LaNiGe2 (Pnma) / DFT (PBEsol) / density of electronic states g(E) within roughly 0.4 eV on either side of the Fermi level 0.413 states/eV per atom
Ta2Sn intermetallic (I4/mmm, No. 139), (110) facet, 10.0 Å thick film / HSE06 hybrid DFT (remark: doubtful: it includes the strain energy of another functional's geometry) / surface energy 1.82 J/m2